DFT results

Q: What does DFT-r2SCAN give for Ti4Mn3Cu in P4/mmm?
A: The log-log slope of magnetic moment versus volume is 7.09 and the bulk modulus under hydrostatic loading is 114 GPa.

Q: What does r2SCAN+U give for Bi2MnTeO8 in C2/m?
A: The log-log slope of magnetic moment versus volume is 0.33 and the bulk modulus under hydrostatic loading is 122 GPa.